DFT results

With r2SCAN+SOC, we obtain for trigonal TiRhAs (P31m) a density of states N(E) averaged over approximately EF ± 0.4 eV of 0.667 states/eV per atom. Calculations on monoclinic AlPtPd2 (C2/m) with HISS yield a density of states N(E) averaged over approximately EF ± 0.4 eV of 0.479 states/eV per atom. Calculations on Cu12InGaSn2 (P-6m2) with r2SCAN yield a density of states N(E) averaged over approximately EF ± 0.4 eV of 0.280 states/eV per atom and a mixing enthalpy with respect to P-6m2 Cu6InSn and P-6m2 Cu6GaSn of 2.623 meV/atom. Calculations on the Sb_Ge defect in rhombohedral PtNi3GeSi3 (R3) (1 in every 4 substituted) with r2SCAN+SOC (remark: doubtful: the average over energy may be far from the value at the Fermi level itself, and can even change the other way) yield a density of states N(E) averaged over approximately EF ± 0.4 eV of 0.301 states/eV per atom. With r2SCAN, we obtain for the N_i^0 defect in cubic V6FeIr (Pm-3) (32 atoms per supercell) a density of states N(E) averaged over approximately EF ± 0.4 eV of 0.746 states/eV per atom. Calculations on the Al_Sn defect in orthorhombic Zr5SnGe2 (Fmmm) (1 in every 4 substituted) with r2SCAN yield a density of states N(E) averaged over approximately EF ± 0.4 eV of 0.925 states/eV per atom. With HSE06, we obtain for the As_Si defect in rhombohedral Sc2SiTe (R-3m) (1 in every 7 substituted) a density of states N(E) averaged over approximately EF ± 0.4 eV of 0.148 states/eV per atom. With r2SCAN, we obtain for monoclinic Nb2MoWB2 (Pm) a density of states N(E) averaged over approximately EF ± 0.4 eV of 0.312 states/eV per atom and a mixing enthalpy with respect to Cmcm NbMoB and Cmcm NbWB of -1.458 meV/atom. With MS-PBEl, we obtain for the Va_Pt^0 defect (site 2 of 3) in rhombohedral Th3Pt4 (R-3) (28 atoms per supercell) a density of states N(E) averaged over approximately EF ± 0.4 eV of 0.651 states/eV per atom. Calculations on tetragonal Ti3Ag4 (I4/mmm) with HSE06 yield a density of states N(E) averaged over approximately EF ± 0.4 eV of 0.357 states/eV per atom, a spin polarization near EF of 0.26 % and a largest local spin magnetic moment μ_spin of 0.814 Bohr magnetons. Calculations on the Va_Zn^0 defect in rhombohedral Sc4IrCu2Zn (R-3m) (32 atoms per supercell) with PBEsol yield a density of states N(E) averaged over approximately EF ± 0.4 eV of 0.738 states/eV per atom. With r2SCAN, we obtain for Pd3S (Cmcm) a density of states N(E) averaged over approximately EF ± 0.4 eV of 0.495 states/eV per atom.